Computed values

| Crystal | Symmetry | Case | Theory | Remark | Result |
|---|---|---|---|---|---|
| wurtzite AlN | P63mc | Ti on Al's site next to Zn on Al's site, in its lowest form at each charge | HSE06 | not checked against measurements | lowest principal elastic dipole moment at charge 0 (positive sign: defect expands the lattice) 6.2 eV; second-largest principal component of the elastic dipole tensor for charge state 0 (positive if the defect expands the lattice) 9.5 eV; highest principal component of the elastic dipole tensor, P_max (charge state 0, positive for expansion of the host) 9.7 eV |
| alpha-alumina | R-3c | C_{O}–Zn_{Al}, minimum-energy configuration at every charge state | HSE06 | the supercell may bias an open shell's anisotropy; not checked against measurements | lowest principal elastic dipole moment at charge -1 and E_F = E_v (positive sign: defect expands the lattice) 10.3 eV; middle of the three eigenvalues of the elastic dipole P, charge state q = -1, Fermi level pinned at the VBM, P > 0 for expansion 16.1 eV; elastic dipole tensor, max. principal value (q = -1, E_F at VBM, > 0 for expansion) 26.0 eV |
| alpha-quartz silica | - | S_{O}–V_{Si}, minimum-energy configuration at every charge state | HSE06 | not checked against measurements | lowest principal elastic dipole moment at charge +2 and E_F = E_v (positive sign: defect expands the lattice) -7.5 eV; middle of the three eigenvalues of the elastic dipole P, charge state q = +2, Fermi level pinned at the VBM, P > 0 for expansion -3.3 eV; elastic dipole tensor, max. principal value (q = +2, E_F at VBM, > 0 for expansion) 2.5 eV |
| monoclinic HfO2 | P21/c | Nb on Hf's site next to interstitial O, in its lowest form at each charge | DD-r2SCAN | the supercell may bias an open shell's anisotropy; not checked against measurements | lowest principal elastic dipole moment at charge -2 and E_F = E_v (positive sign: defect expands the lattice) -2.2 eV; middle of the three eigenvalues of the elastic dipole P, charge state q = -2, Fermi level pinned at the VBM, P > 0 for expansion 1.4 eV; elastic dipole tensor, max. principal value (q = -2, E_F at VBM, > 0 for expansion) 9.7 eV |
| 4H-SiC | P63mc | As on Si's site next to Mg on Si's site, in its lowest form at each charge | r²SCAN | not checked against measurements | lowest principal elastic dipole moment at charge -1 and E_F = E_v (positive sign: defect expands the lattice) 12.5 eV; middle of the three eigenvalues of the elastic dipole P, charge state q = -1, Fermi level pinned at the VBM, P > 0 for expansion 13.0 eV; elastic dipole tensor, max. principal value (q = -1, E_F at VBM, > 0 for expansion) 15.0 eV |
| monoclinic zirconia | P21/c | C_{O}–Cl_{O}, minimum-energy configuration at every charge state | HSE06 | the supercell may bias an open shell's anisotropy; unreliable, as a carrier is only weakly bound; not checked against measurements | lowest principal elastic dipole moment at charge -2 and E_F = E_v (positive sign: defect expands the lattice) 4.5 eV; middle of the three eigenvalues of the elastic dipole P, charge state q = -2, Fermi level pinned at the VBM, P > 0 for expansion 17.5 eV; elastic dipole tensor, max. principal value (q = -2, E_F at VBM, > 0 for expansion) 28.6 eV |
| HfSiO4 | I41/amd | Si on Hf's site next to Si on Hf's site, in its lowest form at each charge | HSE06 | the supercell may bias an open shell's anisotropy; not checked against measurements | lowest principal elastic dipole moment at charge +1 and E_F = E_v (positive sign: defect expands the lattice) 8.4 eV; middle of the three eigenvalues of the elastic dipole P, charge state q = +1, Fermi level pinned at the VBM, P > 0 for expansion 14.6 eV; elastic dipole tensor, max. principal value (q = +1, E_F at VBM, > 0 for expansion) 25.9 eV |
| BN | F-43m | Mg on B's site next to a vacancy of N, in its lowest form at each charge | HSE06 | not checked against measurements | lowest principal elastic dipole moment at charge 0 (positive sign: defect expands the lattice) 11.8 eV; second-largest principal component of the elastic dipole tensor for charge state 0 (positive if the defect expands the lattice) 16.0 eV; highest principal component of the elastic dipole tensor, P_max (charge state 0, positive for expansion of the host) 16.0 eV |